Computed values

[rVV10] NbOClBr2 (space group C2), under uniaxial strain of -2.4% in the [100] direction: frequency of the lowest Γ-point optical mode (negative values denote imaginary frequencies) = 42.18 cm-1